monoclinic C₂₂H₁₂N₂ (No. 14) was studied in r2SCAN+rVV10, where its mean Bader charge (C) equals 0.08 e, its mean Bader charge (H) equals 0.07 e and its mean Bader charge (N) equals -1.30 e.
Within r²SCAN, trigonal La₂Ag₂SnSi (No. 156) is found to have a mean Bader charge (La) of 1.55 e, a mean Bader charge (Ag) of -0.63 e, a mean Bader charge (Sn) of -0.83 e and a mean Bader charge (Si) of -1.01 e.
tetragonal VRuAu (No. 129) was studied in r²SCAN, where its mean Bader charge (V) equals 0.82 e, its mean Bader charge (Ru) equals -0.62 e and its mean Bader charge (Au) equals -0.20 e.
Within r²SCAN, monoclinic Sc₂TiSe₄ (No. 12) is found to have a mean Bader charge (Sc) of 1.76 e, a mean Bader charge (Ti) of 1.44 e and a mean Bader charge (Se) of -1.24 e.
tetragonal Ta₄N₅ (No. 87) was studied in r²SCAN, where its mean Bader charge (Ta) equals 2.20 e and its mean Bader charge (N) equals -1.76 e.
tetragonal SrCaPd₂ (No. 123) was studied in r²SCAN, where its mean Bader charge (Sr) equals 1.28 e, its mean Bader charge (Ca) equals 1.35 e and its mean Bader charge (Pd) equals -1.32 e.
Within r2SCAN+rVV10, monoclinic La₆AsSe₃S₂ (No. 12) is found to have a mean Bader charge (La) of 1.57 e, a mean Bader charge (As) of -1.81 e, a mean Bader charge (Se) of -1.47 e and a mean Bader charge (S) of -1.60 e.
Within r²SCAN, tetragonal NbPd₅As (No. 123) is found to have a mean Bader charge (Nb) of 1.50 e, a mean Bader charge (Pd) of -0.31 e and a mean Bader charge (As) of 0.04 e.
Within r2SCAN+rVV10, CsBiSnTe3 (P21/m) is found to have a mean Bader charge (Cs) of 0.77 e, a mean Bader charge (Bi) of 0.87 e, a mean Bader charge (Sn) of 0.50 e and a mean Bader charge (Te) of -0.72 e.
Within r²SCAN, tetragonal Sr₂CaCu₂ (No. 127) is found to have a mean Bader charge (Sr) of 1.17 e, a mean Bader charge (Ca) of 0.61 e and a mean Bader charge (Cu) of -1.48 e.
Within r2SCAN+rVV10, monoclinic hafnium tetraiodide (No. 15) is found to have a mean Bader charge (Hf) of 2.04 e and a mean Bader charge (I) of -0.51 e.
orthorhombic SrCo₅As₃ (No. 63) was studied in r²SCAN, where its mean Bader charge (Sr) equals 1.40 e, its mean Bader charge (Co) equals 0.12 e and its mean Bader charge (As) equals -0.67 e.
Within r²SCAN, monoclinic Ca₄AgAu₂ (No. 8) is found to have a mean Bader charge (Ca) of 1.32 e, a mean Bader charge (Ag) of -1.60 e and a mean Bader charge (Au) of -1.84 e.
sillenite bismuth silicon oxide was studied in r²SCAN, where its mean Bader charge (Bi) equals 1.89 e, its mean Bader charge (Si) equals 3.29 e and its mean Bader charge (O) equals -1.30 e.
Within r²SCAN, tetragonal La₂Ni₃SnGe₄ (No. 115) is found to have a mean Bader charge (La) of 1.49 e, a mean Bader charge (Ni) of -0.42 e, a mean Bader charge (Sn) of 0.09 e and a mean Bader charge (Ge) of -0.46 e.
C28H16N4O2S2 (P-1) was studied in r2SCAN+rVV10, where its mean Bader charge (C) equals 0.20 e, its mean Bader charge (H) equals 0.08 e, its mean Bader charge (O) equals -1.16 e, its mean Bader charge (N) equals -1.25 e and its mean Bader charge (S) equals 0.28 e.
monoclinic Ba₂CaCuNi₂F₁₄ (No. 15) was studied in r2SCAN+U, where its mean Bader charge (Ba) equals 1.77 e, its mean Bader charge (Ca) equals 1.71 e, its mean Bader charge (Cu) equals 1.45 e, its mean Bader charge (Ni) equals 1.73 e and its mean Bader charge (F) equals -0.73 e.
Within r2SCAN+rVV10, hexagonal Cs₆InS₄ (No. 186) is found to have a mean Bader charge (Cs) of 0.71 e, a mean Bader charge (In) of 1.21 e and a mean Bader charge (S) of -1.30 e.
Within r²SCAN, tetragonal In₈Bi (No. 139) is found to have a mean Bader charge (In) of 0.03 e and a mean Bader charge (Bi) of -0.24 e.
orthorhombic FePd₂Pt₃ (No. 65) was studied in r²SCAN, where its mean Bader charge (Fe) equals 0.98 e, its mean Bader charge (Pd) equals 0.06 e and its mean Bader charge (Pt) equals -0.37 e.
Within r²SCAN, monoclinic Rb₂Sr₂UO₆ (No. 12) is found to have a mean Bader charge (Rb) of 0.84 e, a mean Bader charge (Sr) of 1.58 e, a mean Bader charge (U) of 2.90 e and a mean Bader charge (O) of -1.29 e.
AcCrUO6 (P-31c) was studied in r2SCAN+U, where its mean Bader charge (Cr) equals 1.87 e, its mean Bader charge (Ac) equals 2.41 e, its mean Bader charge (U) equals 2.98 e and its mean Bader charge (O) equals -1.21 e.
Within r2SCAN+rVV10, monoclinic C₁₂H₁₄CaN₂O₈ (No. 12) is found to have a mean Bader charge (Ca) of 1.68 e, a mean Bader charge (C) of 0.59 e, a mean Bader charge (O) of -1.28 e, a mean Bader charge (N) of -1.33 e and a mean Bader charge (H) of 0.29 e.
tetragonal La₄AuIn₃ (No. 123) was studied in r²SCAN, where its mean Bader charge (La) equals 1.25 e, its mean Bader charge (Au) equals -1.48 e and its mean Bader charge (In) equals -1.17 e.
hexagonal SnNbS₂ (No. 187) was studied in r²SCAN, where its mean Bader charge (Sn) equals 0.53 e, its mean Bader charge (Nb) equals 1.56 e and its mean Bader charge (S) equals -1.05 e.
ScOF (Pbca) was studied in r²SCAN, where its mean Bader charge (Sc) equals 2.15 e, its mean Bader charge (O) equals -1.35 e and its mean Bader charge (F) equals -0.80 e.
Within r²SCAN, monoclinic Eu₂(CN₂)Cl₂ (No. 12) is found to have a mean Bader charge (Eu) of 1.60 e, a mean Bader charge (C) of 1.72 e, a mean Bader charge (N) of -1.64 e and a mean Bader charge (Cl) of -0.81 e.
CuIn2Se2S2 (C2) was studied in r2SCAN+rVV10, where its mean Bader charge (Cu) equals 0.56 e, its mean Bader charge (In) equals 1.20 e, its mean Bader charge (Se) equals -0.64 e and its mean Bader charge (S) equals -0.84 e.
Within r2SCAN+U, monoclinic EuCo₃O₆ (No. 12) is found to have a mean Bader charge (Eu) of 2.12 e, a mean Bader charge (Co) of 1.48 e and a mean Bader charge (O) of -1.10 e.
trigonal V₄Mn₂Fe₃ (No. 164) was studied in r²SCAN, where its mean Bader charge (V) equals 0.68 e, its mean Bader charge (Mn) equals -0.49 e and its mean Bader charge (Fe) equals -0.59 e.
Within r²SCAN, rhombohedral Sc₂Cr₂Co₁₅ (No. 166) is found to have a mean Bader charge (Sc) of 1.63 e, a mean Bader charge (Cr) of 0.57 e and a mean Bader charge (Co) of -0.29 e.
Within r²SCAN, CaAu2P (Cm) is found to have a mean Bader charge (Ca) of 1.49 e, a mean Bader charge (Au) of -0.59 e and a mean Bader charge (P) of -0.32 e.